O vacancy with added NH near the interface of SiO2 on Si0.75Ge0.25(001) strained to Si, d_int = 0.3 Å (in Si0.75Ge0.25, from interface #1)
functional: r2SCAN meta-GGA
remark: one site in one model; shallow levels aren't counted
stable charge from the valence band maximum to the conduction band minimum of Si0.75Ge0.25: 0.00 e